Formula  Space group  Case  Functional  Remark  Result
Ca$_{4}$Ga$_{2}$In$_{2}$N$_{3}$P  I4mm  -  GGA-PBEsol  doubtful  electronic DOS in a window of about ±0.4 eV centered on the Fermi energy 0.172 states/eV per atom
Hf$_{2}$PdSb$_{3}$  P-4m2  gold incorporated on the palladium sublattice (Au$_{\mathrm{Pd}}$), 1 of 4 replaced  GGA-PBEsol  -  electronic DOS in a window of about ±0.4 eV centered on the Fermi energy 0.530 states/eV per atom
SrPdSb  I41md  -  GGA-PBEsol  -  electronic DOS in a window of about ±0.4 eV centered on the Fermi energy 0.442 states/eV per atom
D019 Co$_{3}$Pt  -  -  LDA  -  electronic DOS in a window of about ±0.4 eV centered on the Fermi energy 0.969 states/eV per atom; spin polarisation of the electronic states near the Fermi level -46.54 %; maximum local spin moment 1.704 Bohr magnetons
Cu$_{7}$NiZn$_{4}$  P-1  -  GGA-PBEsol  -  electronic DOS in a window of about ±0.4 eV centered on the Fermi energy 0.338 states/eV per atom
ScTi3Ni8  R3m  -  GGA-PBEsol  -  electronic DOS in a window of about ±0.4 eV centered on the Fermi energy 1.158 states/eV per atom
La$_{2}$Ni$_{4}$PtSb$_{3}$  C222  cadmium incorporated on the antimony sublattice (Cd$_{\mathrm{Sb}}$) (5-fold site), 1 of 9 replaced  r2SCAN+rVV10  -  electronic DOS in a window of about ±0.4 eV centered on the Fermi energy 0.670 states/eV per atom
Al$_{3}$Pd$_{4}$Y  R-3m  neutral palladium vacancy (V$_{\mathrm{Pd}}$) (14-fold site), simulation box of 32 atoms  r2SCAN+SOC  -  electronic DOS in a window of about ±0.4 eV centered on the Fermi energy 0.389 states/eV per atom
Cu$_{2}$GaNiSc$_{4}$  R-3m  neutral antisite nickel on the gallium sublattice (Ni$_{\mathrm{Ga}}$), simulation box of 32 atoms  HSE06  -  electronic DOS in a window of about ±0.4 eV centered on the Fermi energy 0.516 states/eV per atom
InMg$_{9}$Sn$_{2}$  P4/mmm  neutral tin self-interstitial (Sn$_{\mathrm{i}}$), simulation box of 24 atoms  AM05  doubtful  electronic DOS in a window of about ±0.4 eV centered on the Fermi energy 0.368 states/eV per atom
Cu2Sn2P3Sb  C2  -  vdW-DF2  -  electronic DOS in a window of about ±0.4 eV centered on the Fermi energy 0.421 states/eV per atom
AgAuSn  F-43m  neutral silver vacancy (V$_{\mathrm{Ag}}$), simulation box of 24 atoms  GGA-PBEsol  -  electronic DOS in a window of about ±0.4 eV centered on the Fermi energy 0.396 states/eV per atom
Sc2BiSe  C2/m  -  GGA-PBEsol  -  electronic DOS in a window of about ±0.4 eV centered on the Fermi energy 0.507 states/eV per atom; arithmetic mean of the Voigt and Reuss shear moduli 43.25 GPa; polycrystalline Young's modulus (Hill) 109.1 GPa; polycrystalline Poisson's ratio ν (Hill average) 0.261; v$_{L}$ (polycrystal) 4.398 km/s; v$_{t}$ (polycrystal) 2.501 km/s
CoRu$_{5}$TaTi  Pm  -  r²SCAN  -  electronic DOS in a window of about ±0.4 eV centered on the Fermi energy 1.092 states/eV per atom; TaTiCo$_{6}$–TaTiRu$_{6}$ mixing energy (Pmm2 endmembers as reference) 38.62 meV atom⁻¹
Se$_{2}$Ti  P6$_{3}$/mmc  -  r2SCAN+D3(BJ)  -  electronic DOS in a window of about ±0.4 eV centered on the Fermi energy 0.436 states/eV per atom
LaO$_{2}$SbY  I4mm  neutral antimony vacancy (V$_{\mathrm{Sb}}$), simulation box of 25 atoms  HSE06  doubtful: the cell's symmetry or starting geometry may have kept it from a lower structure  electronic DOS in a window of about ±0.4 eV centered on the Fermi energy 0.202 states/eV per atom
RhRuSi$_{2}$Sr$_{2}$  P-4m2  -  r²SCAN  -  electronic DOS in a window of about ±0.4 eV centered on the Fermi energy 0.491 states/eV per atom
CuSeY$_{2}$  R-3m  zirconium incorporated on the yttrium sublattice (Zr$_{\mathrm{Y}}$), 1 of 14 replaced  HSE06  -  electronic DOS in a window of about ±0.4 eV centered on the Fermi energy 0.538 states/eV per atom
Sn$_{2}$Ti$_{5}$  C2/m  neutral titanium vacancy (V$_{\mathrm{Ti}}$) (site 3 of 3), simulation box of 28 atoms  r²SCAN  -  electronic DOS in a window of about ±0.4 eV centered on the Fermi energy 1.055 states/eV per atom
C$_{2}$TeY$_{4}$  P2$_{1}$/m  neutral carbon vacancy (V$_{\mathrm{C}}$), simulation box of 28 atoms  HSE06  -  electronic DOS in a window of about ±0.4 eV centered on the Fermi energy 0.447 states/eV per atom
Zr3Cr8Al  P3m1  -  HISS  -  electronic DOS in a window of about ±0.4 eV centered on the Fermi energy 0.695 states/eV per atom
MgTaRuCo  F-43m  Ni substituting for Co, 1 in 8  MS0  -  electronic DOS in a window of about ±0.4 eV centered on the Fermi energy 0.369 states/eV per atom
NiV$_{8}$  I4/mmm  neutral vanadium vacancy (Vac$_{\mathrm{V}}$) (14-fold site), simulation box of 27 atoms  GGA-PBEsol  -  electronic DOS in a window of about ±0.4 eV centered on the Fermi energy 1.190 states/eV per atom
C$_{4}$CuSc$_{8}$  P-1  magnesium incorporated on the scandium sublattice (Mg$_{\mathrm{Sc}}$) (site 1 of 2), 1 of 16 replaced  GAM  -  electronic DOS in a window of about ±0.4 eV centered on the Fermi energy 0.765 states/eV per atom
AmCl$_{3}$  P6$_{3}$/m  neutral lithium interstitial (Li$_{\mathrm{i}}$), simulation box of 24 atoms  PBEsol+SOC  doubtful  electronic DOS in a window of about ±0.4 eV centered on the Fermi energy 1.159 states/eV per atom
S$_{5}$SeTaW$_{2}$  Cm  phosphorus incorporated on the sulfur sublattice (P$_{\mathrm{S}}$) (site 3 of 3), P doping level: 20%  LDA  -  electronic DOS in a window of about ±0.4 eV centered on the Fermi energy 0.528 states/eV per atom
Fe$_{12}$Hf$_{2}$P$_{7}$  P-6  zirconium incorporated on the hafnium sublattice (Zr$_{\mathrm{Hf}}$) (18-fold site), 1 of 4 replaced  r²SCAN  doubtful  electronic DOS in a window of about ±0.4 eV centered on the Fermi energy 0.540 states/eV per atom; spin polarisation of the electronic states near the Fermi level -28.33 %; total spin magnetic moment of the cell 0.168 Bohr magnetons; maximum local spin moment 2.055 Bohr magnetons
PPd$_{2}$  Fm-3m  platinum incorporated on the palladium sublattice (Pt$_{\mathrm{Pd}}$), 1 of 16 replaced  HSE06  -  electronic DOS in a window of about ±0.4 eV centered on the Fermi energy 0.523 states/eV per atom
Ni$_{3}$Zn$_{4}$  P6$_{3}$/m  indium incorporated on the zinc sublattice (In$_{\mathrm{Zn}}$) (next to 9 Ni and 3 Zn), 1 of 16 replaced  r2SCAN+SOC  -  electronic DOS in a window of about ±0.4 eV centered on the Fermi energy 0.500 states/eV per atom
Au$_{6}$Ge$_{3}$Sr$_{2}$  P31m  -  GGA-PBEsol  -  electronic DOS in a window of about ±0.4 eV centered on the Fermi energy 0.373 states/eV per atom
As$_{3}$Ba$_{2}$La$_{4}$N$_{2}$  I4/mmm  -  r²SCAN  -  electronic DOS in a window of about ±0.4 eV centered on the Fermi energy 0.255 states/eV per atom
MnSb$_{2}$Zr$_{5}$  I4/mcm  -  HSE06  -  electronic DOS in a window of about ±0.4 eV centered on the Fermi energy 0.608 states/eV per atom; spin polarisation of the electronic states near the Fermi level 32.51 %; maximum local spin moment 3.418 Bohr magnetons